Calculated properties

At the PBEsol level, the (101) facet of Fe8Sn (I4/mmm, no. 139) (12.9 Å thick film) shows a calculated VBM–CBM gap of 0.00 eV.
According to HLE17, a sheet of Sb4STe5 (Cm) (1 layer) has a calculated VBM–CBM gap of 1.00 eV.
At the PBEsol+DMFT level, Nb2WGe2 (P4/mbm, no. 127) shows a calculated VBM–CBM gap of 0.00 eV.
According to AM05, a (11-20) surface slab of Ca2Mg2Cu (slab thickness of about 8 Å, indexed in the ordered cell, Ca atoms nearest the surface replaced with Ba) has a calculated VBM–CBM gap of 0.00 eV.